First-principles data

Within r²SCAN+rVV10, a top Al atom (originally bonded to 3 F and 3 O) carrying 3 NH2 (the surface has 3 F fewer) on fluorinated α-Al2O3 (0001) surface with an F coverage of 10.2 nm⁻² (for a reconstructed variant of the surface, lateral cell area 1.37 nm²) (remark: the surface has many rebuilt forms, and lower ones may exist) is found to have an atomic charge of Al from Bader analysis of 2.56 e, a net Bader charge of all ligands of -2.42 e, a displacement of the Al atom toward the vacuum of 0.15 Å, a bond length from the Al atom to its nearest bonded surface atom of 1.94 Å and a no. of Al-surface bonds left of 3.